Calculated properties

Cs4K2SbP (space group P-6m2, hexagonal); DFT (PBEsol); a-axis length: 5.974 Å; lattice parameter c: 11.49 Å; density: 3.564 g/cm^3; mean nearest-neighbor separation: 3.581 Å